formula & space group & system & experimental value & functional & remark & result \\
\hline
Cs$_{2}$BaZn$_{2}$Te$_{4}$ & C2/m & - & - & PBEsol+U & - & orientationally averaged effective hole mass (harmonic average) 0.615 m₀ \\
Nb4B2TiSe & P-6m2 & - & - & MACE-MPA-0 (machine-learned potential) & - & Hill-averaged shear modulus G$_{H}$ 45.95 GPa; isotropic Young's modulus in the Voigt–Reuss–Hill (VRH) scheme 124.9 GPa; stiffness matrix element C11 211.2 GPa; stiffness matrix element C12 123.7 GPa; stiffness matrix element C13 108.1 GPa; stiffness matrix element C33 232.2 GPa \\
beta-RbCrCl3 & C2/m & - & - & hybrid DFT (HSE06) & - & calculated bandgap energy 2.99 eV \\
GaSnBi & I4mm & biaxially strained by -1% in the (100) plane & - & hybrid DFT (HSE06) & - & calculated bandgap energy 0.00 eV \\
V$_{4}$Cd$_{5}$O$_{12}$ & C2/c & - & - & hybrid DFT (HSE06) & - & largest local magnetic moment (spin contribution) 1.669 μ_B \\
Cd$_{4}$Sn$_{3}$S$_{7}$ & Imm2 & - & - & DFT-PBEsol & - & bulk modulus K 72 GPa \\
Ge$_{2}$TeSe & P4/mmm & uniaxial strain ∥ [110]: -1% & - & SCAN+rVV10 & - & average volume per atom 23.7 Å3/atom \\
MnFeIn & Pnma & - & - & DFT-PBEsol & - & formation enthalpy 0.26 eV per atom \\
TeO2Cl2 & Fdd2 & - & - & rev-vdW-DF2 & - & formation enthalpy -0.45 eV per atom \\
WCo4 & I4/m & - & - & r²SCAN+rVV10 & - & formation enthalpy 0.11 eV per atom \\
Al2Se3 & I41md & - & - & mBJ+SOC & - & orientationally averaged effective hole mass (harmonic average) 0.799 m₀ \\
Ga$_{3}$AlN$_{4}$ & P3m1 & uniaxial strain ∥ [0001]: +0.8% & Al0.25Ga0.75N (alloy, amorphous): optical gap 4.1 eV (film, from transmission cutoff near 300 nm, UV-visible transmission) & HSE06@PBE & - & calculated bandgap energy 3.50 eV \\
NbCoAl$_{5}$ & P4/mmm & - & - & PET-OMat-S (machine-learned potential) & - & Hill-averaged shear modulus G$_{H}$ 66.44 GPa; isotropic Young's modulus in the Voigt–Reuss–Hill (VRH) scheme 166.1 GPa; stiffness matrix element C11 178.5 GPa; stiffness matrix element C12 76.12 GPa; stiffness matrix element C13 66.25 GPa; stiffness matrix element C33 223.2 GPa \\
Hg$_{3}$Zn$_{4}$S$_{3}$Te$_{4}$ & R3m & - & - & PET-OMat-S (machine-learned potential) & - & average volume per atom 28.3 Å3/atom \\
CaTiRhP2 & I-4m2 & - & - & PBEsol+DMFT & - & maximum dynamically screened moment of a d shell in the paramagnetic state 0.278 μ_B; max. d-shell μ$_{inst}$ 1.655 μ_B; quasiparticle mass enhancement factor m*/m$_{b}$ 1.172 \\
HfTaSnTe6 & P3m1 & +2% uniaxial strain along [11-20] & - & r²SCAN+D3(BJ) & - & a-axis lattice constant 3.934 Å; unit cell dimension c 20.21 Å; ρ 7.529 g cm⁻³; mean distance to the closest neighbouring atom 2.867 Å; shortest Te–X distance (X in the first shell) 2.828 Å; d$_{max}$ from Te to its first coordination shell 2.915 Å \\
Mg$_{4}$Nb$_{2}$O$_{9}$ & P321 & P321 chemical order, 8% hetero-pairs & - & DFT (r2SCAN) & - & configurational energy (P$\bar{3}$c1 ordering taken as zero) 134.4 meV/atom \\
antiperovskite La$_{3}$InN & - & biaxially strained by +4.5% in the (001) plane & - & PET-OMat-S (machine-learned potential) & - & strain-induced change in total energy 41.61 meV/atom; half-trace of the in-plane stress tensor (compression negative) 5.128 GPa \\
L12 UAl$_{3}$ & - & - & band gap 0 eV (a metal, no gap) & DFT (r2SCAN) & not the ground state & calculated bandgap energy 0.00 eV \\
Mg2Zn4SeTe5 & P3m1 & - & - & PET-OMat-S (machine-learned potential) & - & formation enthalpy -0.62 eV per atom \\
Mn$_{2}$Ga$_{3}$ & P$\bar{3}$m1 & biaxially strained by -3.6% in the (0001) plane & - & v2-sregTM & - & DOS near E$_{F}$ (about ±0.2 eV) 0.649 states/eV per atom; spin polarisation in the vicinity of the Fermi level 24.12 %; largest local magnetic moment (spin contribution) 1.810 μ_B \\
Ru$_{2}$CuNiAl$_{4}$ & P4mm & - & - & DFT-PBEsol & without LO-TO splitting & highest optical phonon frequency at Γ 368 cm^-1 \\
Pd$_{6}$Se & R$\bar{3}$m & uniaxial strain ∥ [1$\bar{1}$00]: -1% & - & DFT (r2SCAN) & - & mean transverse normal strain 0.513 % \\
Cu$_{2}$HgSiSSe$_{3}$ & Cm & - & - & LC-ωPBE & - & calculated bandgap energy 5.59 eV \\